With r2SCAN+rVV10, we obtain for Na2PaNpTe4 (space group P2/m) a highest spin moment in any atom-centred sphere of 3.91 Bohr magnetons.
With r2SCAN+U, we obtain for hexagonal TlPuO₅C (space group P6₃/mmc, no. 194) a highest spin moment in any atom-centred sphere of 2.45 Bohr magnetons.
Calculations on orthorhombic RuOF₂ (space group Immm, no. 71) with r2SCAN+rVV10 yield a highest spin moment in any atom-centred sphere of 0.54 Bohr magnetons.
With r²SCAN, we obtain for tetragonal GaCo₅Zr₂B₂ (space group P4/mbm, no. 127) a highest spin moment in any atom-centred sphere of 0.71 Bohr magnetons and a stabilization energy of the best altermagnetic state over the best competing magnetic state of -19 meV per magnetic atom.